Simulation summary

At the PET-MAD-S 1.6 (machine-learned potential) level, Pb3Ge5 [Pmm2] shows an atomic volume of 29.6 Å3/atom. According to DFT (LDA), Sr2PtZnN [No. 123] has an atomic volume of 21.1 Å3/atom. According to DFT-PBEsol, RhPt2Zn [No. 119] has an atomic volume of 14.2 Å3/atom. According to DFT-PBEsol, zinc-blende MgSe (+2.4% biaxial strain in the (111) plane) has an atomic volume of 26.9 Å3/atom. According to MS-B86bl, Ni2GeO4 [Fd-3m] (at 16 GPa) has an atomic volume of 9.4 Å3/atom. At the DFT-PBEsol level, Ti3Ni2Au3 [No. 189] shows an atomic volume of 14.9 Å3/atom. According to DFT-PBEsol, LaAuGa [No. 44] has an atomic volume of 22.3 Å3/atom. According to SevenNet-0 (machine-learned potential), PdRuF6 [No. 148] (-1% biaxial strain in the (0001) plane) has an atomic volume of 14.0 Å3/atom.